First-principles data

CsGdZnS3 (cesium gadolinium zinc sulfide) [Cmcm] was studied in r2SCAN+rVV10, where its average atomic basin volume of cesium from Bader analysis equals 36.8 Å3, its average atomic basin volume of gadolinium from Bader analysis equals 16.3 Å3, its average atomic basin volume of zinc from Bader analysis equals 13.0 Å3 and its average atomic basin volume of sulfur from Bader analysis equals 32.2 Å3. Cs2ZnCrS4 (cesium zinc chromium sulfide) [Fddd] was studied in r2SCAN+rVV10, where its average atomic basin volume of cesium from Bader analysis equals 38.2 Å3, its average atomic basin volume of zinc from Bader analysis equals 13.0 Å3, its average atomic basin volume of chromium from Bader analysis equals 10.4 Å3 and its average atomic basin volume of sulfur from Bader analysis equals 33.8 Å3. Within r2SCAN, NbRu3Al2 [P4/mmm] is found to have an average atomic basin volume of niobium from Bader analysis of 12.0 Å3, an average atomic basin volume of ruthenium from Bader analysis of 20.6 Å3 and an average atomic basin volume of aluminum from Bader analysis of 5.7 Å3. Within r2SCAN, LaPtZn2Si [Imm2] is found to have an average atomic basin volume of lanthanum from Bader analysis of 21.4 Å3, an average atomic basin volume of platinum from Bader analysis of 24.3 Å3, an average atomic basin volume of zinc from Bader analysis of 15.4 Å3 and an average atomic basin volume of silicon from Bader analysis of 17.2 Å3. Within r2SCAN, CoPd5Cu6 [Immm] is found to have an average atomic basin volume of cobalt from Bader analysis of 11.6 Å3, an average atomic basin volume of palladium from Bader analysis of 15.6 Å3 and an average atomic basin volume of copper from Bader analysis of 11.0 Å3. Within r2SCAN+U, Rb4LiPu3O12 [I4/m] is found to have an average atomic basin volume of rubidium from Bader analysis of 22.6 Å3, an average atomic basin volume of lithium from Bader analysis of 4.3 Å3, an average atomic basin volume of plutonium from Bader analysis of 13.5 Å3 and an average atomic basin volume of oxygen from Bader analysis of 15.2 Å3. Within r2SCAN, Zr6SiAs2 [P-62m] is found to have an average atomic basin volume of zirconium from Bader analysis of 17.3 Å3, an average atomic basin volume of silicon from Bader analysis of 23.3 Å3 and an average atomic basin volume of arsenic from Bader analysis of 25.8 Å3. the Sc-Pd-Zn compound ScPdZn [I4mm] was studied in r2SCAN, where its average atomic basin volume of scandium from Bader analysis equals 10.8 Å3, its average atomic basin volume of palladium from Bader analysis equals 22.0 Å3 and its average atomic basin volume of zinc from Bader analysis equals 16.9 Å3.